Computed values

[scalar-relativistic LDA] isolated system of one neutral nitrogen atom and one neutral yttrium atom, spin-polarized (unrestricted), lowest state found (remark: unlike r2SCAN's): net unpaired electron count at an internuclear distance of 0.8 Å = 0.00
[scalar-relativistic LDA] isolated system of one neutral helium atom and one neutral magnesium atom, spin-polarized (unrestricted), lowest state found (remark: unlike r2SCAN's): net unpaired electron count at an internuclear distance of 0.1 Å = 0.00, net unpaired electron count at an internuclear distance of 0.125 Å = 0.00, net unpaired electron count at an internuclear distance of 0.15 Å = 0.00, net unpaired electron count at an internuclear distance of 0.45 Å = 0.00
[scalar-relativistic r2SCAN] an isolated pair of neutral Cl and Ar atoms, lowest electronic state found, spin-unrestricted: net unpaired electron count at an internuclear distance of 2.8 Å = 1, net unpaired electron count at an internuclear distance of 3 Å = 1
[scalar-relativistic MP2] isolated system of one neutral cobalt atom and one neutral silver atom, spin-polarized (unrestricted), lowest state found (remark: unlike r2SCAN's): net unpaired electron count at an internuclear distance of 1 Å = 2, net unpaired electron count at an internuclear distance of 1.4 Å = 0.00